DFT results

crystal, symmetry, functional, remark, ΔE_mix vs. Pna21 AgAlSe2 and Pna21 AgGaSe2 [meV atom⁻¹]
monoclinic Ag2AlGaSe4, "Pc, No. 7", r²SCANh, doubtful: it includes the strain energy of another functional's geometry, 1.182